{"formula": "clean wurtzite ZnO(10-10)", "case": "surface O atom (bonded to 2 Zn, and to Mo of the adsorbate; level with the adsorbate-free surface's top heavy atom) beside intact adsorbed MoF6, at a coverage of 0.75/nm²", "xc": "r2SCAN on r2SCAN+rVV10 geometries", "remark": "at best metastable, as a reacted form is lower; a bond of the surface opens", "initial-state Bader charge of O (no core hole) [e]": -1.04}
{"formula": "PdSi", "sg": "Pnma", "case": "free-standing 0.17 nm thick (010) film, 1 atomic layer", "xc": "RPBE on rescaled r2SCAN geometries", "remark": "not checked against measurements; as cut, the layer is separate chains rather than a bonded sheet; partly reconstructed from the ideal cut", "excess energy with respect to bulk at 0 K [eV/atom]": 1.403, "excess energy per unit nominal surface area at 0 K [J/m^2]": 1.28}
{"formula": "bare Al(111) surface", "case": "ordered monolayer of the sulfonic acid C18H38O3S (R-SO3H → RSO3* + ½ H2, R = octadecyl), 4.84 molecules/nm², 1 per cell", "xc": "rev-vdW-DF2", "remark": "this kind of calculation missed its lab check; such changes were mostly too negative; a thicker slab binds a little more weakly", "work function difference (coated minus uncoated) [eV]": -1.94}
{"formula": "K on Ni's site in amorphous Ni50Ta50", "case": "mean over sites", "xc": "PBEsol on r2SCAN geometries", "remark": "not checked against measurements; a learned potential made the glass; some hops differ from the host atom's; only 1 site gave a value; sites were chosen for an easy hop of the host's atom", "E_bind to an adjacent Ni vacancy (> 0 for attraction) [eV]": 0.12}
{"formula": "vacancy on the Ga site near the interface of SiO2 on both polar surfaces of GaN", "case": "Ga-polar (0001) GaN/SiO2 interface 1, 3.3 Å deep in GaN, 4 N neighbours, E_F = E_VBM(GaN), referenced to α-Ga", "xc": "HSE06", "remark": "one site in one model; a broken-symmetry spin state; a hybrid's energy for a metal is a doubtful reference; not checked against measurements", "formation energy of the +1 charge state [eV]": 6.90}
{"formula": "SiH3CH3* on Si-terminated Mo3Si(110) precovered with 8.9 Si*/nm²", "case": "supercell area of 1.35 nm²", "xc": "optB88-vdW//rev-vdW-DF2", "remark": "the same calculation in rev-vdW-DF2 missed its lab check on clean surfaces; it binds differently on the clean surface", "coverage-induced change in adsorption energy from the clean surface (positive if weaker) [eV]": 0.83}
{"formula": "BN", "sg": "F-43m", "case": "copper substituting for boron, net magnetization 1 μB (q = -1), 0 μB (q = -2)", "xc": "HISS", "remark": "this method missed its lab check", "(−1/−2) thermodynamic transition level above the valence band edge [eV]": 4.21, "(−1/−2) thermodynamic transition level below the conduction band edge [eV]": 2.44}
{"formula": "amorphous In-Zn-O with In:Zn = 1:2", "case": "In atom (bonded to 5 O; 3.64 Å from the defect) at interstitial H (charge -1; as H on metal; nearest metals Zn at 1.6 Å, Zn at 1.7 Å, Zn at 3.2 Å, Zn at 3.2 Å and Zn at 3.2 Å)", "xc": "LAK on r2SCAN geometries", "remark": "such values missed their lab check, which had only other elements; a learned potential made the glass; usually not the lowest form at this charge", "C_Q (e²qQ/h) of ¹¹⁵In [MHz]": -276}
{"formula": "the gas-phase protolysis GeCl4 + HN(CH3)2 → GeCl3N(CH3)2 + HCl", "xc": "ωB97M-V//ωB97X-D3(BJ)", "Eckart-barrier tunneling enhancement factor at the highest saddle point at 100 °C": 0.88, "Eckart-barrier tunneling enhancement factor at the highest saddle point at 200 °C": 0.90, "Eckart-barrier tunneling enhancement factor at the highest saddle point at 300 °C": 0.91, "Eckart-barrier tunneling enhancement factor at the highest saddle point at 400 °C": 0.92}
{"formula": "C-type Y2O3", "case": "nickel substituting for yttrium, Y site, CN = 6 (O), d_avg = 2.28 Å, M = 2 μB (q = -1), 1 μB (q = -2), metastable at q = -1", "xc": "r²SCAN", "remark": "one vibration describes it poorly; such values missed their lab check", "Huang–Rhys factor in charge state -1, starting from the geometry of charge state -2": 69, "ħΩ (charge -1, -1/-2 configuration coordinate) [meV]": 19, "ħΩ (charge -2, -1/-2 configuration coordinate) [meV]": 20}
{"formula": "4H-SiC", "sg": "P63mc", "case": "silicon vacancy next to fluorine at an interstitial site, 4H polytype, charge state -1, point group Cs", "xc": "RPBE at r2SCAN's lattice", "remark": "the ground state's spin is unsure", "fluorine–carbon bond distance in the defect center [Å]": 1.451}
{"formula": "non-crystalline In–Ga–Zn oxide with [In]:[Ga]:[Zn] = 1:1:2", "case": "Zn atom (bonded to 4 O at 1.96 to 2.07 Å), defect-free, melt-quenched sample 8", "xc": "r2SCAN with semicore states", "remark": "such values missed their lab check; a learned potential made the glass", "QCC C_Q for Zn-67 [MHz]": 11.6}
{"formula": "diamond cubic Si", "case": "nickel at a substitutional site, defect charge -1, spin moment 1 μ_B, 1×10²⁰ defects per cm³, phonon-electron scattering not included", "xc": "HSE06 (partly with r2SCAN force constants) + T-matrix and Boltzmann transport", "remark": "the same calculation in r2SCAN missed its lab check on dopants that give free carriers; leaves out scattering by the defect's spin or reorientation; rough, as its electronic state depends on the k-points", "phonon thermal conductivity at 200 K [W m-1 K-1]": 41.5, "phonon thermal conductivity at 400 K [W m-1 K-1]": 31.0, "phonon thermal conductivity at 600 K [W m-1 K-1]": 24.9}
{"formula": "bare La2O3(0001) in its hexagonal phase", "case": "band of the rock of CH3 bonded to N (mixed with the skeletal bend at N bonded to two C and two La; the 4th highest in wavenumber of 4 such; one mode per cell) at the reacting site after the step SiMe3(NMe2) → SiMe3* + NMe2*, 1.2 nm² surface cell", "xc": "PBEsol", "remark": "not checked against measurements; the product may have lower forms; rough, from few k-points", "integrated IR absorption intensity per cell, summed over both in-plane polarisations [km/mol]": 1.3}
{"formula": "a-Al2O3 functionalized with OH at 7.2 groups/nm²", "case": "Ti atom (in Cl3Ti; bonded to 3 Cl, and to O of the surface) of the adsorbed product of the step O-H* + TiCl4 → O-TiCl3* + HCl, at a coverage of 0.90/nm²", "xc": "HSE06 ΔSCF on r2SCAN+rVV10 geometries", "remark": "not checked against measurements; one small patch, and a learned potential made the glass; the surface is metastable, as it has a lower form; the product may have lower forms; less sure, as electrons probably drifted into a level that the hole pulls down; less sure for a transition metal in a compound", "Ti 2p3/2 BE shift from Ti with 4 bonded Cl neighbors in TiCl4 vapor [eV]": -1.98}
{"formula": "Mg-Ta co-doped m-Hf0.5Zr0.5O2 (P21/c), 6.25 cat% Mg and 12.5 cat% Ta", "case": "cell and ions relaxed to zero stress, single Hf13Zr13Ta4Mg2O64 SQS cell", "xc": "r²SCAN", "one third of the trace of the static dielectric tensor at fixed strain": 19.5, "lowest principal static dielectric constant at constant strain": 16.1, "intermediate principal static κ at fixed strain": 20.2, "largest principal low-frequency dielectric constant, clamped (fixed strain)": 22.3}
{"formula": "sublimation Al2(NMe2)4(Me)2(s) → Al2(NMe2)4(Me)2(g)", "case": "disordered molecular solid treated as ordered, P21/c symmetry, primitive cell of 4 formula units, packing assumed from the corresponding gallium compound", "xc": "r2SCAN+rVV10//rev-vdW-DF2", "remark": "the same calculation in rev-vdW-DF2 missed its lab check on differences between like compounds", "latent heat of sublimation at 298 K [kJ mol⁻¹]": 107.0}
{"formula": "Al7BN8", "sg": "Cm", "case": "scandium substituting for aluminum, ordered alloy, Wyckoff position 4b, coordinated by 4 N at an average distance of 1.90 Å", "xc": "r2SCAN with HSE06 band edges", "remark": "a charge may not be stable; the carriers may be the host's own; a further charge may be stable", "lower limit of the stable charge states [e]": -2}
{"formula": "a-Ta2O5 functionalized with OH at 4.7 groups/nm²", "case": "surface O atom (bonded to Ta, and to Ta of the adsorbate; 0.1 Å below the adsorbate-free surface's top heavy atom; one of 2 alike) beside the adsorbed product of the step O-H* + O-TaCl4* → (O)2TaCl3* + HCl (earlier: TaCl5 binds at O-H and loses Cl as HCl), at a coverage of 0.79/nm²", "xc": "r2SCAN on r2SCAN+rVV10 geometries", "remark": "one small patch, and a learned potential made the glass; the surface is metastable, as it has a lower form; the product may have lower forms", "initial-state Bader charge of O (no core hole) [e]": -1.10, "atoms-in-molecules (AIM) charge on O with the core vacancy present and its charge counted [e]": -0.69}
{"formula": "monoclinic ZrO2", "case": "chlorine substituting for oxygen next to magnesium substituting for zirconium, O site (3 × Zr, 2.05–2.16 Å), q = +3", "xc": "r²SCAN", "remark": "such values missed their lab check", "initial-state O 1s core-level shift (CLS, binding-energy scale) from pristine bulk for one atom in the shell 4.1 Å from the defect center, higher in value of the shell's 2 site classes [eV]": 0.62, "initial-state ΔBE(O 1s) vs. defect-free crystal (single atom at r = 5.4 Å from defect center) [eV]": 0.77}
{"formula": "reaction Hf(CH3O)(MeCp)* → Hf(MeCp)* + CH3O* on Si-terminated HfSi(210) (axes b < c < a)", "xc": "optB88-vdW//rev-vdW-DF2", "remark": "the same calculation in rev-vdW-DF2 missed its lab check", "activation energy from the adsorbed reactant [eV]": 1.68}
{"formula": "gaseous InMe(dmp)", "case": "name: (3-dimethylaminopropyl)(methyl)indium", "xc": "G0W0@ωB97X-D3(BJ)//ωB97X-D3(BJ)", "remark": "not checked against measurements", "E_B of occupied level 13 (numbered from the HOMO, degenerate levels grouped) [eV]": 15.1, "E_B of occupied level 14 (numbered from the HOMO, degenerate levels grouped) [eV]": 16.0, "E_B of occupied level 15 (numbered from the HOMO, degenerate levels grouped) [eV]": 16.8, "E_B of occupied level 16 (numbered from the HOMO, degenerate levels grouped) [eV]": 18.8, "E_B of occupied level 17 (numbered from the HOMO, degenerate levels grouped) [eV]": 20.4, "E_B of occupied level 18 (numbered from the HOMO, degenerate levels grouped) [eV]": 20.8}
{"formula": "amorphous Ga-Zn oxide (Ga:Zn = 1:2)", "case": "Zn atom (bonded to 4 O; 3.27 Å from the defect) at interstitial H (charge -1; as H on metal; nearest metals Ga at 1.6 Å, Ga at 2.4 Å, Zn at 3.0 Å, Zn at 3.2 Å and Zn at 3.3 Å)", "xc": "r²SCAN", "remark": "not checked against measurements; a learned potential made the glass; usually not the lowest form at this charge; includes a lasting rearrangement of the glass; without the cell's charged background, about 0.2 eV higher per unit of positive charge; with the core hole its sign may differ", "initial-state contribution to the Zn 1s binding energy shift from the average over Zn atoms in the defect-free film [eV]": 0.27, "Zn 1s binding energy shift without final-state effects, relative to the same atom in the absence of the defect [eV]": -0.17}
{"formula": "amorphous In2O3", "case": "O atom (bonded to 4 In at 2.12 to 2.37 Å), defect-free, melt-quenched sample 7", "xc": "LAK on r2SCAN geometries", "remark": "such values missed their lab check; a learned potential made the glass", "C_Q (e²qQ/h) of ¹⁷O [MHz]": -1.71}